Simulation summary

Within r²SCAN, niobium silver telluride (Nb6AgTe) (space group No. 63) is found to have a cell volume per atom of 19.9 Å3/atom.
The (100) surface plane of silver copper oxide (AgCu2O4) (space group No. 12) was studied in PET-MAD, on structures that it relaxed and DFT didn't (remark: on (100), nearest to O), where its dissociative adsorption barrier of gas-phase H2 (MLIP, on MLIP-relaxed structures) equals 1.11 eV and its transition-state energy E_TS for dissociative adsorption of H2 (ML force field for both relaxation and energies) equals 1.11 eV.
magnesium molybdenum oxide (Mg11Mo12O48) (space group No. 2) was studied in r2SCAN+U, where its G equals 34 GPa and its Young's modulus of elasticity equals 84 GPa.
palladium niobium sulfide (PdNb7S16) (space group No. 51) was studied in r2SCAN+rVV10, where its cell volume per atom equals 19.4 Å3/atom.
The (11-1) surface plane of monoclinic barium bismuthate (space group No. 12) was studied in r2SCAN+rVV10 (remark: perhaps lowered by a distortion), where its surface energy per unit area equals 0.68 J/m².
Within the study of adsorption in HSE06+D4 (starting from r2SCAN's structures), the (310) surface of MgAg6Al2 (space group Immm) is found to have an O adsorption energy (HSE06+D4) of 0.15 eV.
Within r2SCAN+rVV10, Li4ZnGe2Te3S4 (space group Cc) is found to have a formation energy per atom of -0.84 eV per atom.
NaLuSc2In2Se6 (space group Cmcm) was studied in r2SCAN+rVV10, where its formation energy per atom equals -1.53 eV per atom.
The (100) surface plane of lithium molybdenum telluride (Li2Mo3Te4) (space group No. 2) was studied in r2SCAN+rVV10, where its surface energy per unit area equals 0.41 J/m².
Within r²SCAN, sodium cadmium oxide (NaCd3O4) (space group No. 65) is found to have a G of 43 GPa and a Young's modulus of elasticity of 115 GPa.
CuAg5 intermetallic (space group No. 65) was studied in r²SCAN, where its cell volume per atom equals 16.4 Å3/atom.
ZnH4As2O8 (space group Fdd2) was studied in r²SCAN, where its theoretical density equals 3.12 g/cc and its cohesion energy equals 3.85 eV per atom.
Within r2SCAN+rVV10, aluminum niobium chloride (AlNbCl8) (space group No. 76) is found to have a net magnetic moment μ of 0.00 μB/atom.
Within r²SCAN, Mg3Be8Al6Ge2N16 (space group P-3m1) is found to have an effective hole mass m_h* along the direction of smallest mass of 1.29 m_e, a hole density-of-states effective mass of 4.84 m_e, a VB1–VB2 splitting at the VBM of 0.00 eV, a minimum energy spacing between the highest and second-highest valence bands near the band edge of 0.00 eV and an energy separation between the VBM and the opposite-spin valence band edge of 0.00 eV.
The (111) surface plane of cubic europium(II) fluoride was studied in the study of adsorption in HSE06+D4 (starting from r2SCAN's structures), where its ΔE_ads(CO) at the HSE06-D4 level equals -0.23 eV.
copper palladium indium sulfide (Cu7Pd24InS14) (space group No. 8) was studied in r²SCAN, where its formation energy per atom equals -0.33 eV per atom.
In2Sr9As6Te3 (space group No. 39) was studied in HSE06, where its theoretical minimum direct band gap equals 1.49 eV and its theoretical band gap including spin-orbit coupling equals 1.38 eV.
Within r2SCAN+rVV10, Zn12Sn5Si7N24 (space group P1) is found to have a formation energy per atom of -0.64 eV per atom.
Within r²SCAN, the (10-14) surface plane of TiBeGa intermetallic (space group No. 194) (slab: large) is found to have a Cl adsorption energy (r2SCAN) of -2.43 eV, a DFT-r2SCAN OH adsorption energy of -2.21 eV and a difference in adsorption energy (Cl minus OH) at the r2SCAN level of -0.22 eV.
Within HSE06, LuAsO4 (lutetium arsenate) (space group No. 88) is found to have a theoretical minimum direct band gap of 5.82 eV.
Within r²SCAN, neodymium aluminum oxide (Nd15Al16O48) (space group No. 155) is found to have a G of 110 GPa and a Young's modulus of elasticity of 279 GPa.
Within r²SCAN, ruthenium silicide (Ru5Si4) (space group No. 62) is found to have a G of 113 GPa and a Young's modulus of elasticity of 295 GPa.
Within r2SCAN+rVV10, the (111) surface plane of silver magnesium gallium telluride (AgMgGaTe3) (space group No. 8) is found to have a surface energy per unit area of 0.45 J/m².
Sr3BSbN2 (space group Pm-3m) was studied in r2SCAN+rVV10, where its cell volume per atom equals 22.6 Å3/atom.